{"compound": "Pt2PdZnO6", "space_group": "Cmmm, No. 65", "method": "r2SCAN meta-GGA", "pressure derivative of the band gap [meV/GPa]": 15.8, "calculated band gap volume deformation potential [eV]": -3.42, "calculated volume deformation potential of the minimum direct band gap [eV]": -3.49, "bulk modulus under hydrostatic loading [GPa]": 216}